Computed values

We ran GGA-PBEsol on LaInTe2 (R3m) and found that its volume is 35.8 Å^3/atom.
When Cu₂MnSiSe₄ (I-42m, #121) (-0.8% biaxial strain in the (001) plane) is calculated with SevenNet-0 (machine-learned potential), the lowest ω_opt(Γ) (< 0 if imaginary) is 51.46 1/cm.
We ran HSE on ErPdSb (F-43m, #216) and found that its volume is 23.2 Å^3/atom.
We ran r²SCAN on HfTiMoPd (F-43m, #216) and found that its ρ is 10.70 g cm⁻³, its avg. NN distance r_NN is 2.786 angstrom, its cell parameter a is 6.433 angstrom and its mean Pd-site bond distance (CN = 8) is 2.786 angstrom.
When ordered Sc₂In₀.₅Al₀.₅ (P-6m2, #187) is calculated with r²SCAN, the cell parameter a is 4.961 angstrom, the c-axis lattice parameter is 6.241 angstrom, the ρ is 4.014 g cm⁻³ and the avg. NN distance r_NN is 2.922 angstrom.
When Ba3Hf2ZrO9 (P-3m1) is calculated with r²SCAN, the calculated bandgap is 4.01 eV.
When MgCd₂SeSTe (Cm, #8) (+1% biaxial strain in the (001) plane) is calculated with RS-DDH, the calculated bandgap is 2.17 eV.
When KTl₃F₄ (Pm, #6) is calculated with r²SCAN, the static dielectric constant κ is 20.0.
When NiPtCu₈ (P4/m, #83) (+0.8% biaxial strain in the (001) plane) is calculated with r²SCAN, the energy difference ΔE with respect to the unstrained lattice is 0.676 meV atom⁻¹ and the average of the two in-plane principal stresses (tension taken as positive) is 1.074 GPa.
We ran GGA-PBEsol on GdYBi (I4/mmm) and found that its total magnetic moment per atom is 2.56 Bohr magnetons per atom.
When SrGe₂Bi (P4/mmm, #123) is calculated with vdW-DF3-opt1, the volume is 25.0 Å^3/atom.
When YNiIn (P-62m, #189) is calculated with WC, the volume is 19.3 Å^3/atom.
When ZrVCr4 (F-43m) is calculated with WC, the calculated bandgap is 0.00 eV.
We ran MACE-MPA-0 (machine-learned potential) on HfTa₂CN₂ (I4mm, #107) and found that its lowest ω_opt(Γ) (< 0 if imaginary) is 90.89 1/cm.
When ordered Cd₀.₅Zn₀.₅S₀.₇₅Se₀.₂₅ (Amm2, #38) is calculated with LDA, the electron effective mass m* is 0.10 m_0.
We ran r²SCAN on Na₂GeMoN₄ (I-4, #82) (-1.6% uniaxial strain along [001]) and found that its cell parameter a is 5.263 angstrom, its c-axis lattice parameter is 8.125 angstrom, its ρ is 3.992 g cm⁻³, its avg. NN distance r_NN is 2.000 angstrom, its shortest center-to-vertex distance in the Ge coordination polyhedron is 1.842 angstrom and its longest Ge–neighbour distance in the first coordination sphere is 1.842 angstrom.
When Nb₂GaC MAX phase (P6₃/mmc, #194) (+1.5% biaxial strain in the (0001) plane) is calculated with LDA, the electronic density of states near the Fermi level (within about 0.2 eV) is 0.452 states/eV per atom.
We ran GGA-PBEsol on ordered Ga₀.₈In₀.₂N (Immm, #71) and found that its ΔH_f is -0.04 eV per atom.
We ran LDA (VWN) on Os₂B₃ (P6₃/mmc, #194) and found that its electronic density of states near the Fermi level (within about 0.2 eV) is 0.162 states/eV per atom.
When ordered Cs₁.₅Na₀.₅AuAs₀.₅P₀.₅ (Pm, #6) is calculated with OFR2, the calculated lowest direct band-gap energy E_dir is 0.420 eV.
When RaAuSeF (P4/nmm, #129) is calculated with GGA-PBEsol (remark: without LO-TO splitting), the top zone-centre optical mode is 244 1/cm.
We ran r²SCAN on Cu2Co2PtMn (P4/mmm) and found that its volume is 12.6 Å^3/atom.
Experimentally, AlAs (F-43m) has a formation enthalpy of -27.8 kcal/mol (298 K). We ran GGA-PBEsol on wurtzite AlAs (P6₃mc, #186) and found that its ΔH_f is -0.43 eV per atom.
When Ni₃In (I4/mmm, #139) is calculated with HSE, the lowest ω_opt(Γ) (< 0 if imaginary) is 154.6 1/cm.
We ran vdW-DF-cx on Pt₃S (Cmcm, #63) (remark: doubtful: it includes the strain energy of another functional's geometry) and found that its ΔH_f is 0.02 eV per atom.
We ran GGA-PBEsol on InCrO₂ (R-3m, #166) (remark: doubtful) and found that its spin polarization P close to the Fermi level is 64.45 %.
When CdSiBr₆ (R-3, #148) is calculated with HSE, the electron effective mass m* is 0.35 m_0.
When WAu₅ (Cmmm, #65) (on the lattice of WIr5) is calculated with r²SCAN, the avg. NN distance r_NN is 2.710 angstrom and the mean Au-site bond distance (CN = 12) is 2.735 angstrom.
We ran GGA-PBEsol on RuIrGe₂ (P4/mmm, #123) (on the lattice of RuNiGe2) and found that its resistivity–mean free path product in the basal plane is 7.893 10⁻¹⁶ Ω m² and its ρ_0 × λ (∥ c) is 9.441 10⁻¹⁶ Ω m².
When CuGa₂AsS₂ (I-4m2, #119) is calculated with SCAN, the calculated lowest direct band-gap energy E_dir is 0.328 eV.
We ran r²SCAN on Mg2Pb2SnS5 (R3m) (at 1 GPa) and found that its lowest ω_opt(Γ) (< 0 if imaginary) is 36.02 1/cm.
We ran PET-OMAD-S (machine-learned potential) on Ir2Au5 (C2/m) and found that its Voigt–Reuss–Hill shear modulus is 40.67 GPa, its Hill Young's modulus E_H is 114.3 GPa, its Poisson's ratio from the Hill-averaged bulk and shear moduli is 0.406, its polycrystalline longitudinal elastic wave velocity v_l is 3.565 km s⁻¹, its polycrystalline transverse sound velocity is 1.418 km s⁻¹ and its Debye temperature from elastic wave velocities is 189.6 K.